DFT results

Task: estimate the DFT (PBEsol) result for ordered Mg₀.₂Cd₀.₈O in I4/m (remark: without LO-TO splitting).
Answer: highest phonon wavenumber at q = 0 (without LO–TO splitting) 421 cm^-1

Q: What does PET-OMat-S (machine-learned potential) give for BaMgAsH in P3m1 (remark: without LO-TO splitting)?
A: The highest phonon wavenumber at q = 0 (without LO–TO splitting) is 933 cm^-1.